At the rev-vdW-DF2 level, monoclinic HgN6 [P21/c, No. 14] ((100) biaxial strain, ε = +1.5%) shows a lattice constant a of 3.832 Å, a lattice constant b of 16.74 Å, a lattice constant c of 8.059 Å, a density of 3.961 g/cm³, a mean distance to the nearest neighbour of 1.308 Å and a shortest distance from N to its first shell of neighbours of 1.153 Å. According to r²SCAN, Zn2Ge2Sb3P [C2] has a lattice constant a of 13.12 Å, a lattice constant b of 5.972 Å, a lattice constant c of 5.929 Å, a density of 5.354 g/cm³, a mean distance to the nearest neighbour of 2.468 Å and a β of the conventional cell of 116.2 °. According to GGA-PBEsol, hexagonal Co5Ca [P6/mmm, No. 191] has a lattice constant a of 4.863 Å, a lattice constant c of 3.887 Å, a density of 6.982 g/cm³, a mean distance to the nearest neighbour of 2.466 Å, a shortest distance from Ca to its first shell of neighbours of 2.808 Å and a longest distance from Ca to its first shell of neighbours of 3.113 Å. According to r²SCAN, Zr3InN2 [P63/mmc] (at 16 GPa) has a lattice constant a of 3.174 Å, a lattice constant c of 19.85 Å, a density of 7.987 g/cm³, a mean distance to the nearest neighbour of 2.367 Å, a shortest distance from Zr to its first shell of neighbours of 2.239 Å and a longest distance from Zr to its first shell of neighbours of 2.244 Å.